{"compound": "hydroxylated monoclinic HfO2(-111), with 2.3 terminal OH, 2.3 bridging OH and 2.3 H2O per nm²", "system": "surface O atom (bonded to 2 H and Hf; donating an H bond to O; 0.2 Å below the adsorbate-free surface's top heavy atom) beside intact adsorbed MoO2Cl2, coverage 0.76 per nm²", "method": "PBEsol ΔSCF on r²SCAN+rVV10 geometries", "remark": "its lab check passed, but had no case like this; a bond of the surface opens", "O 1s core ionization energy (relative to the vacuum level of the surface with no adsorbate, calibrated using one experimental peak) [eV]": 538.31, "O 1s core-level shift with respect to the substrate line [eV]": 3.43}